{"formula": "InAs", "case": "(110) film, about 13 Å thick", "xc": "PBE", "ionisation energy [eV]": 4.85}
{"formula": "InTaO2S2(100)", "sg": "Cmmm, orthorhombic", "case": "13.5 Å film", "xc": "PBE", "ionisation energy [eV]": 7.10}
{"formula": "MgCdZn3Se5(100)", "sg": "Imm2, orthorhombic", "case": "8.2 Å film", "xc": "r2SCAN", "ionisation energy [eV]": 5.99}
{"formula": "Mg2ZnO3(10-10)", "sg": "P-3m1, trigonal", "case": "5.2 Å film", "xc": "HSE06", "ionisation energy [eV]": 6.62}
{"formula": "Sr2MgWO6(100)", "sg": "I4/m, tetragonal", "case": "11.1 Å film", "xc": "PBEsol", "ionisation energy [eV]": 5.47}
{"formula": "alpha-PbO", "sg": "P4/nmm", "case": "sheet, 1 layer", "xc": "LDA", "ionisation energy [eV]": 4.93}
{"formula": "B1 MgO(001)", "case": "10.5 Å film", "xc": "PBEsol", "ionisation energy [eV]": 5.27, "experiment": "MgO (Fm-3m): ionisation energy = 6.7 eV (MIES)"}
{"formula": "Sc3AlN4(010)", "sg": "C2/m, monoclinic", "case": "4.6 Å film", "xc": "PBEsol", "ionisation energy [eV]": 3.63}